InGa4As2Sb3 (space group No. 160), uniaxial strain ∥ [0001]: -1.5% by r2SCAN -> electronic DOS in a window of about ±0.2 eV centered on the Fermi energy 0.027 states/eV per atom, strain energy 2.096 meV/atom, uniaxial stress (tension positive) -1.620 GPa
Sr2AgZn (space group No. 123) by SG4 (remark: without LO-TO splitting) -> highest Γ-point phonon frequency 122 cm⁻¹